DFT results

Formula & System & Theory & Remark & Result \\
\hline
β-Si$_3$N$_4$(0001) surface with OH and NH densities of 6.0 and 6.0 nm⁻², respectively & reaction C3H9Si* + H2O → C3H10OSi + H* at a full inhibitor layer of (dimethylamino)trimethylsilane (bound by SiMe3(NMe2) + H* → SiC3H9* + C2H7N; 2.0 per nm²), slab cell with a surface area of 1.50 nm² & HSE06-D3(BJ)//r²SCAN+rVV10 & r2SCAN+rVV10 missed its lab check on layers' densities and losses; the slab has a lower form & activation energy from the adsorbed state 1.55 eV; ΔE‡ relative to the separated reactants 1.22 eV; reaction energy from the separated reactants to the adsorbed products -0.20 eV; reaction energy from the separated reactants to the separated products 0.69 eV; desorption energy of the gaseous by-product 0.89 eV \\
surface-methylated a-SiO$_2$ mimicking SiOCH (per nm²: 2.8 Si-CH$_3$, 1.4 OH) with O-MoOF$_3$* grafted by reaction of MoOF$_4$ at O-H* (byproduct HF) & reaction MoOF3* + H2 → MoHF3(OH)*, slab cell with a surface area of 1.45 nm² & HSE06-D3(BJ)//r²SCAN+rVV10 & not checked against measurements; one patch of a glass that a learned potential made; the adsorbed and transition states count from slightly different forms of the surface; the reference surface relaxed to a lower form; the slab may have a lower form & activation energy from the adsorbed state 2.25 eV \\
(0001) surface of cobalt carrying 4.8 Br per nm² on the terrace & etch step *CoBr + *Br → CoBr2(g) (the Co is an adatom, and takes Br from the terrace), A = 0.84 nm² per surface cell & r²SCAN+rVV10 & not checked against measurements & activation energy 0.01 eV \\
clean Si(001)-2×1, strained by −3.0% in its plane & reaction C (second layer) + Si (top layer) → C (top layer) + Si (second layer) (direct exchange between the top two layers; the two bonded atoms swap places directly, with no adatom or vacancy to help), 2.22 nm² cell & HSE06-D3(BJ)//r²SCAN+rVV10 & not checked against measurements; a bare dimer is flat rather than buckled in some state & activation energy 2.89 eV; reverse activation energy 2.98 eV \\
(110) surface of tungsten carrying 3.5 Cl per nm² on the terrace & etch step *WOCl + *Cl → WOCl2(g) (the W is an adatom, and takes Cl from the terrace), A = 1.13 nm² per surface cell & RPBE//r²SCAN+rVV10 & not checked against measurements & activation energy 0.86 eV; activation energy of the reverse reaction, measured from an intermediate 0.01 eV \\
InN(11$\bar{2}$0) surface without adsorbates & reaction Mg (adatom) + In (top layer) → Mg (top layer) + In (adatom) (an adatom's exchange into the top layer), lateral cell area of 1.40 nm² & RPBE//r²SCAN+rVV10 & not checked against measurements & activation energy 0.38 eV; reverse activation energy 1.67 eV \\
H-covered Si(001)-2×1 & reaction AsH3(g) + H* → AsH2* + H2(g) (exchange with a surface group; the two bonds swap partners) at a surface Ge atom next to Si, 2.36 nm² cell & HSE06-D3(BJ)//r²SCAN+rVV10 & not checked against measurements & activation barrier relative to the adsorbed state 1.95 eV; ΔE$_{TS}$ with reactants at infinite separation as reference 1.66 eV; barrier for the back reaction of the adsorbed products 2.32 eV; maximum uphill energy along the full pathway through desorption, from any state to any later one 1.95 eV \\
H-passivated Ge(100)-(2×1), each dimer atom bonded to one H & reaction Ge-H* + SiMe3(NMe2) → Ge-SiMe3* + HNMe2 (ligand exchange on a hydrogen-ended surface), lateral cell area of 1.28 nm² & HSE06-D3(BJ)//r²SCAN+rVV10 & not checked against measurements & activation barrier relative to the adsorbed state 0.78 eV; ΔE$_{TS}$ with reactants at infinite separation as reference 0.19 eV; barrier for the back reaction of the adsorbed products 0.88 eV; maximum uphill energy along the full pathway through desorption, from any state to any later one 0.78 eV \\
pristine amorphous InGaZnO$_4$ & reaction BCl3 → BCl2* + Cl* (dissociative adsorption), lateral cell size 1.16 nm² & r²SCAN+rVV10 & this method missed its lab check on barriers; no saddle was found; one patch of a glass that a learned potential made & activation barrier (from the start of the path) 0.00 eV \\
bare platinum(111) & reaction Ru(PhEt)(Et-chd) → C16H21Ru* + H* (by C-H scission; Ru(PhEt)(Et-chd) = (1-ethyl-1,4-cyclohexadiene)(ethylbenzene)ruthenium), slab cell with a surface area of 1.07 nm² & optB88-vdW//r²SCAN+rVV10 & r2SCAN+rVV10 missed its lab check on barriers; crowded by its periodic images; its electronic state is in doubt; the adsorbed molecule has a nearly broken bond & activation energy from the adsorbed state 0.99 eV \\
Si(111), with one H on each top Si atom & etch step Cl2(g) → Cl (on a further Si) + Cl (on a further Si), with the surface's Si-Si and Si-Si parted (the first reaction of Cl2 near the Ge-Si back bond of (*Si)GeCl3), 1.15 nm² cell & rev-vdW-DF2//r²SCAN+rVV10 & r2SCAN+rVV10 missed its lab check on barriers; another bond may react more easily & activation barrier relative to the adsorbed state 0.54 eV; saddle-point energy relative to the separated reactants 0.27 eV; reverse activation energy 1.06 eV; maximum energy climb along the reaction path, from any state to a later one 0.54 eV \\
Re(0001) with 1.0 O per nm² on its terrace & etch step *ReO + *O → ReO2(g) (the Re is an adatom, and takes O from the terrace), 1.05 nm² cell & rev-vdW-DF2//r²SCAN+rVV10 & not checked against measurements & activation energy 0.62 eV; E$_{TS}$ − E$_{products}$(ads) 0.31 eV \\